DFT results

crystal & space group & case & theory & result & measured \\
\hline
MoWO$_{4}$ & Cm & - & GW (G0W0@PBE) & calculated E$_{g}$^dir 2.195 eV & - \\
AlBiO$_{3}$ & P6$_{3}$/mmc & - & r²SCAN & crystal density 7.365 g cm⁻³; mean distance to the closest neighbouring atom 1.963 angstrom; unit cell dimension a 3.500 angstrom; lattice parameter c 12.07 angstrom; average distance from the Bi site to its 6 nearest neighbors 2.352 angstrom & AlBiO3 (perovskite, R3c): density 8.201 g/cm³ (from unit-cell volume) \\
rock-salt KBr & Fm$\bar{3}$m & under an applied pressure of 2 GPa & PBEsol+D3(BJ) & reciprocal of the direction-averaged inverse hole effective mass 1.111 m_e & - \\
ZrTiSiGe & Pmm2 & - & GGA-PBEsol & heat of formation -0.61 eV per atom & - \\
Mo$_{2}$WTaC$_{4}$ & P$\bar{6}$m2 & - & WC & mean atomic volume 12.1 Å3/atom & - \\
FeCo3 & Pmmm & -2% uniaxial strain along [010] & PET-OMat-S (machine-learned potential) & mean atomic volume 11.1 Å3/atom & - \\
PbSn$_{3}$Te$_{4}$ & Pm$\bar{3}$m & - & GGA-PBE & calculated VBM–CBM gap 0.00 eV & - \\
chalcopyrite BeSiN$_{2}$ & I$\bar{4}$2d & +1.6% uniaxial strain parallel to [001] & mBJ & effective mass of electrons 0.41 m_e & - \\